DFT results

SnGeSeTe in Pmc21; DFT (LDA); bulk modulus B0: 34 GPa